Calculated properties

At the LDA level, yttrium-doped wurtzite ZnO (8.33% of the cation sites) with 4.17% compensating cation vacancies (stress-free, one quasi-random Zn42Y4O48 cell, uniform polarization reversal through the layered hexagonal structure) shows a spontaneous polarization (half the charge switched along c) of 88.2 μC/cm².
At the r2SCAN level, gallium-doped wurtzite ZnO (12.5% of the cation sites) with 6.25% compensating cation vacancies (stress-free, one quasi-random Zn39Ga6O48 cell, uniform polarization reversal through the layered hexagonal structure) shows a spontaneous polarization (half the charge switched along c) of 80.1 μC/cm².